First-principles data

We ran rVV10 on Cl on the Se site (Cl_Se) in trigonal Mo₃TaS₇Se in P3m1 (1 out of 4) and found that its density of states within about 0.4 eV of the Fermi energy is 0.319 states/eV per atom.